Calculated properties

Compound	Space group	Case	Functional	Result
KVH3	Pm-3m	Cr incorporated on the vanadium sublattice, 1 in 8	r2SCAN	a-axis length 3.886 angstrom; average of the 6 shortest interatomic distances from the doping site 1.938 angstrom; volume change per atom 0.052 %
Ga2AlP3	P3m1	(11-20) surface, 5.8 Å film	HSE06@PBE	VBM depth below vacuum 6.00 eV